First-principles data

formula  space group  case  functional  remark  surface formation energy [J m⁻²]
Pt3Ga2Si4  Imm2, orthorhombic  (101) face  r²SCAN  -  1.03
H2BPO5  P1, triclinic  (001) face  r2SCAN+D4  may be polar  0.76
Hf2BN  P6_3/mmc, hexagonal  (10-12) face  r²SCAN  -  2.39
LiNbFeSi  F-43m, cubic  (210) face, spin-restricted  r²SCAN  -  2.39
Sr3LaAsSe3  I-43m, cubic  (100) face  r2SCAN+rVV10  -  0.55
Cu6InGe  P4/mmm  (113) surface  r²SCAN  -  1.07
AlSi2S  R-3m  (0001) surface  r²SCAN  -  0.03
ScHfPt2  Fm-3m, cubic  (211) face  r²SCAN  -  1.47